Crystal, Space group, System, Theory, Result
Pd2PtGe, P4/mmm, -, r2SCAN, 4p orbital population per Ge atom (occupied states) 2.5; DOS-weighted average of E − E_F over occupied Ge 4p states -5.00 eV
rhombohedral TbAl3, R-3m, -, r2SCAN, "ω_p 3.85 eV; square root of the mean-square Fermi velocity 6.51 ×10⁵ m/s; product of electrical resistivity ρ and carrier mean free path λ 23.1 ×10⁻¹⁶ Ω m²; ω_p,min 3.76 eV; largest principal plasma frequency 4.02 eV; ρλ along the most favorable axis 22.0 ×10⁻¹⁶ Ω m²"
Mn4Ir2GaSi, P-4m2, 193Ir Mössbauer spectrum, r2SCAN, isomer shift at Ir nuclei with respect to a metallic Ir absorber 0.19 mm/s
ErCu4Al8, I4/mmm, -, r2SCAN, stiffness coefficient c11 209 GPa; stiffness coefficient c12 73.5 GPa; stiffness coefficient c13 62.6 GPa; stiffness coefficient c33 220 GPa; stiffness coefficient c44 68.0 GPa; stiffness coefficient c66 82.7 GPa
tetragonal Sr2IrPt3Ga4, P-4m2, -, r2SCAN, mean Bader basin volume V_Bader of Sr 17.5 Å^3; mean Bader basin volume V_Bader of Ir 23.4 Å^3; mean Bader basin volume V_Bader of Pt 25.9 Å^3; mean Bader basin volume V_Bader of Ga 14.6 Å^3
tetragonal Ca4ZnAl, P4/mmm, -, r2SCAN, "ħω_p (intraband, unscreened) 4.04 eV; lowest principal unscreened plasma frequency 3.98 eV; lowest plasmon energy 10.55 eV; −ε_1/ε_2 at 633 nm 1.2; α_s (opaque sample) 32 %; fraction of daylight transmitted by a 10-nm-thick film 54 %"
hexagonal TiTa4S8, P6_3/mmc, -, r2SCAN, DOS at E_F 0.33 per eV per atom
KMoBr6, C2/c, -, r2SCAN+U+rVV10, spin polarization of the current 100 %
Y3ScGa2, Ibam, -, r2SCAN, shear modulus 36.4 GPa; E 90.9 GPa; lateral contraction ratio ν 0.25; theoretical density 4.91 g/cc; B 59.8 GPa; A_U 0.46
orthorhombic BaZnO2, Cmcm, -, HSE06, calculated band gap E_g 3.87 eV
monoclinic NiPd3Se8, C2/m, -, r2SCAN+rVV10, stiffness coefficient c44 48.6 GPa; stiffness coefficient c55 18.8 GPa; stiffness coefficient c66 18.4 GPa; stiffness coefficient c15 -0.2 GPa; stiffness coefficient c25 -12.8 GPa; stiffness coefficient c35 12.4 GPa
tetragonal Sr2Pd4AgSb3, P-4m2, -, r2SCAN, absorptive part of the interband relative permittivity at 0.5 eV 39; absorptive part of the interband relative permittivity at 0.75 eV 26; absorptive part of the interband relative permittivity at 1 eV 22; absorptive part of the interband relative permittivity at 1.25 eV 15; absorptive part of the interband relative permittivity at 1.5 eV 14; absorptive part of the interband relative permittivity at 2 eV 11
triclinic MgMoO4·H2O, P-1, -, r2SCAN shifted to the HSE06 gap, "E_onset (direct absorption, α = 1/μm) 5.81 eV; calculated absorption edge offset above E_g 0.12 eV; E_onset (direct absorption, α = 10/μm) 5.90 eV; direct absorption coefficient at 589 nm 0.00 per μm; ideal solar cell efficiency for a 0.5 μm thick absorber with direct absorption only 0.0 %"
Ti3PdAl4, P4/mmm, -, r2SCAN, reflectivity at 450 nm 47 %; reflectivity at 550 nm 50 %; reflectivity at 633 nm 54 %; reflectivity at 650 nm 55 %
cubic ZrNi4Al, F-43m, -, r2SCAN, wavelength of the reflectance dip 530 nm; reflectance at the dip minimum 50 %
monoclinic Tl2Y2PaSe6, C2/m, -, r2SCAN+rVV10, m_e* 2.90 mₑ